| crystal | space group | system | method | remark | surface formation energy [J/m^2] |
|---|---|---|---|---|---|
| Tc<sub>2</sub>MoGe | P4<sub>2</sub>/mmc, no. 131 | (102) facet | DFT-r2SCAN | - | 2.00 |
| zinc-blende cobalt mononitride | - | (111) facet | r2SCAN+rVV10 | - | 1.66 |
| Al<sub>5</sub>Ti | Cmmm, no. 65 | (131) facet | DFT-r2SCAN | - | 0.95 |
| Y2Au6In | I4/mmm | (001) surface | DFT-r2SCAN | - | 0.79 |
| SnThS | P4/nmm, no. 129 | (110) facet | r2SCAN+rVV10 | - | 1.14 |
| TaAlMg<sub>2</sub>N<sub>4</sub> | Pmn2<sub>1</sub>, no. 31 | (120) facet | DFT-r2SCAN | - | 1.54 |
| GaInTlI<sub>3</sub> | P2<sub>1</sub>/m, no. 11 | (21-2) facet | r2SCAN+rVV10 | - | 0.27 |
| Cs<sub>2</sub>Se<sub>2</sub>S | Pmc2<sub>1</sub>, no. 26 | (001) facet | DFT-r2SCAN | - | 0.09 |
| NbCa<sub>4</sub>Li<sub>3</sub>Si<sub>4</sub> | P-43m, no. 215 | (110) facet | DFT-r2SCAN | - | 0.89 |
| MnNiMgF<sub>6</sub> | P4<sub>2</sub>nm, no. 102 | (110) facet | r2SCAN+U | - | 0.68 |
| Cu8GeS6 | Pmn21 | (001) surface | DFT-r2SCAN | - | 0.29 |
| Cd<sub>2</sub>Sc<sub>2</sub>O | P4/nmm, no. 129 | (104) facet | r2SCAN+rVV10 | - | 1.16 |
| Ta<sub>2</sub>H<sub>3</sub> | R-3c, no. 167 | (10-14) facet | DFT-r2SCAN | - | 0.77 |
| HfBa<sub>4</sub>As<sub>4</sub> | P-43n, no. 218 | (210) facet | r2SCAN+rVV10 | may be polar | 0.79 |
| ScYLiNaSeS<sub>3</sub> | R3m, no. 160 | (0001) facet | DFT-r2SCAN | - | 0.38 |
| Ti3Co2Cu2Sb4 | P-4m2 | (114) surface, no spin | DFT-r2SCAN | - | 1.46 |